At the DFT-r2SCAN level, thallium chromium oxide (Tl2Cr2O7) (space group P-1) shows a formation energy of -1.63 eV per atom.
At the DFT-r2SCAN level, yttrium niobium boride (YNbB4) (space group P6/mmm) shows a formation energy of -0.79 eV per atom.
At the DFT-r2SCAN level, nickel aluminum sulfide (NiAl2S4) (space group P4122) shows a formation energy of -1.04 eV per atom.
According to r2SCAN+rVV10, neodymium dysprosium sulfide (Nd3DyS6) (space group R-3) has a formation energy of -2.36 eV per atom.
At the DFT-r2SCAN level, TaNbIr2Sn2 (space group Pm) shows a formation energy of -0.64 eV per atom.
According to r2SCAN+rVV10, Cs3SiTe3 (space group C2/m) has a formation energy of -1.02 eV per atom.
At the DFT-r2SCAN level, intermetallic RhZn6 (space group Fm-3m) shows a formation energy of -0.21 eV per atom.
At the DFT-r2SCAN level, Sr4In3Ga (space group Pmm2) shows a formation energy of -0.53 eV per atom.
According to DFT-r2SCAN, intermetallic Sr2Ir2In (space group C2/c) has a formation energy of -0.44 eV per atom.
At the DFT-r2SCAN level, intermetallic Fe2Pt8Ga (space group C2/m) shows a formation energy of -0.30 eV per atom.
According to r2SCAN+rVV10, BaSrS2 (space group P4/nmm) has a formation energy of -2.44 eV per atom.
At the DFT-r2SCAN level, intermetallic Zr6NiAu2 (space group P-62m) shows a formation energy of -0.36 eV per atom.
According to DFT-r2SCAN, nickel zinc germanide (NiZnGe) (space group F-43m) has a formation energy of -0.16 eV per atom.
According to r2SCAN+rVV10, (C6H18N2)Cl2 (space group P-1) has a formation energy of -0.30 eV per atom.
According to DFT-r2SCAN, CuP4 (space group P21/c) has a formation energy of -0.05 eV per atom.
At the DFT-r2SCAN level, intermetallic Pd5Zn3 (space group Cmmm) shows a formation energy of -0.49 eV per atom.
According to r2SCAN+rVV10, C6H9AsO6 (space group R3c) has a formation energy of -0.66 eV per atom.
According to DFT-r2SCAN, intermetallic WRu3 (space group P-6m2) has a formation energy of 0.08 eV per atom.
According to DFT-r2SCAN, intermetallic LaNiCuIn2 (space group P4/nmm) has a formation energy of -0.37 eV per atom.
At the r2SCAN+rVV10 level, C8H30N4O24Sc2 (space group P-1) shows a formation energy of -0.84 eV per atom.
At the DFT-r2SCAN level, zirconium zinc nitride (Zr6ZnN) (space group P-1) shows a formation energy of -0.52 eV per atom.
According to DFT-r2SCAN, intermetallic Cu3Au3Ga2 (space group R32) has a formation energy of -0.04 eV per atom.
At the DFT-r2SCAN level, intermetallic La2Au2In3 (space group C2/m) shows a formation energy of -0.71 eV per atom.
According to r2SCAN+rVV10, BaBiS2F (space group P4/nmm) has a formation energy of -2.00 eV per atom.